Calculated properties

Task: estimate the HSEsol result for substitutional Sb on the Si site in LuScSi₂O₇ in C2, No. 5 (1 in every 8 substituted) (remark: doubtful).
Answer: calculated largest gap near EF 2.532 eV

Task: estimate the HSEsol result for a free-standing 2D crystal of bismuth selenide.
Answer: calculated largest gap near EF 1.392 eV and calculated E_gap (HOMO-LUMO) 1.392 eV

Task: estimate the HSE03 result for HfZrTi₂O₈ in P2, No. 3.
Answer: calculated largest gap near EF 4.521 eV and calculated E_gap (HOMO-LUMO) 4.521 eV

Q: What does HSE03 give for BaSi₆N₈ in Imm2, No. 44?
A: The calculated largest gap near EF is 4.204 eV and the calculated E_gap (HOMO-LUMO) is 4.204 eV.

Q: What does B3LYP give for a neutral In-on-Sc antisite (site 1 of 2) in Sc4In3N7 in C2/m (28-atom cell)?
A: The calculated largest gap near EF is 3.197 eV and the calculated E_gap (HOMO-LUMO) is 3.197 eV.

Q: What does PBE+D3(BJ) give for SrLa₂S₂Se₂ in Cc, No. 9?
A: The calculated largest gap near EF is 2.019 eV and the calculated E_gap (HOMO-LUMO) is 2.019 eV.

Q: What does DFT (PBE) give for substitutional O on the F site (site 3 of 3) in indium(I) tetrafluoroborate in Pnma, No. 62 (1 in every 16 substituted)?
A: The calculated largest gap near EF is 2.806 eV and the calculated E_gap (HOMO-LUMO) is 0.549 eV.

Task: estimate the HSE06@PBE result for substitutional S on the O site (site 4 of 4) in HZO in Pc, No. 7 (1 in every 16 substituted).
Answer: calculated largest gap near EF 4.858 eV and calculated E_gap (HOMO-LUMO) 4.858 eV

Q: What does PBE0+D3(BJ) give for Zr₃S₂Se₄ in P-3m1, No. 164?
A: The calculated largest gap near EF is 1.660 eV and the calculated E_gap (HOMO-LUMO) is 1.660 eV.

Q: What does rev-vdW-DF2 give for a neutral Se vacancy (site 1 of 3) in WMoSSe3 in P3m1 (24-atom cell)?
A: The calculated largest gap near EF is 0.278 eV and the calculated E_gap (HOMO-LUMO) is 0.278 eV.

Task: estimate the r2SCAN+rVV10 result for Mn substituting for Cu in chalcostibite CuSbS2 in Pnma (1 in 8) (remark: doubtful: the moment doesn't fit the electron count, so bands are partly filled on this k-mesh).
Answer: calculated largest gap near EF 0.531 eV and calculated E_gap (HOMO-LUMO) 0.000 eV
As measured, CuSbS2 (Pnma) has a band gap of 1.5 eV (direct, p-type).

Task: estimate the PBE0 result for a neutral Cl vacancy defect (site 3 of 3) in KNa₄Cl₅ in Immm, No. 71 (30 atoms per supercell).
Answer: calculated largest gap near EF 5.127 eV and calculated E_gap (HOMO-LUMO) 0.000 eV

Task: estimate the PBEsol0 result for substitutional Hf on the Ti site in cubic strontium titanate (1 in every 7 substituted).
Answer: calculated largest gap near EF 4.175 eV and calculated E_gap (HOMO-LUMO) 4.175 eV
When undoped SrTiO3 (Pm-3m) is measured, the band gap is 3.2 eV (298 K).

Q: What does rev-vdW-DF2 give for neutral Te on the W site (next to 3 S and 3 Te) in W₂SSeTe₂ in P3m1, No. 156 (24 atoms per supercell)?
A: The calculated largest gap near EF is 0.212 eV and the calculated E_gap (HOMO-LUMO) is 0.000 eV.

Q: What does HSE06@PBE give for a neutral H interstitial in antifluorite Li2S in Fm-3m (48-atom cell)?
A: The calculated largest gap near EF is 1.958 eV, the calculated E_gap (HOMO-LUMO) is 1.958 eV and the net spin magnetisation per cell is 1 μ_B.

Task: estimate the PBE0@PBE result for Ge₃Si₅ in Cmm2, No. 35.
Answer: calculated largest gap near EF 1.485 eV and calculated E_gap (HOMO-LUMO) 1.485 eV